First-principles data

W2HfCs2TeO12(010) surface (space group #12) by r2SCAN -> surface energy 1.03 J/m^2
MoVTiN3(01-12) surface (space group #146) by r2SCAN -> surface energy 3.03 J/m^2
Pd6LaLiB(311) surface (space group #216) by r2SCAN -> surface energy 1.43 J/m^2
SiAs2Te4(210) surface (space group #84) by r2SCAN+rVV10 -> surface energy 0.34 J/m^2